DFT results

CdMgSTe in Pm, +3.6% shear strain between [001] and [010] by r²SCAN => lowest ω_opt(Γ) (< 0 if imaginary) 26.10 cm^-1
Cl6CsLi4Rb in C2/m by SOGGA => theoretical electronic band gap 5.09 eV
Ag2Pd3Zn in P4/mmm by PET-OMat-S (machine-learned potential) (remark: without LO-TO splitting) => highest phonon wavenumber at q = 0 (without LO–TO splitting) 203 cm^-1
As2Au3H3La3Sb in R3 by GGA-PBEsol => lowest ω_opt(Γ) (< 0 if imaginary) 51.81 cm^-1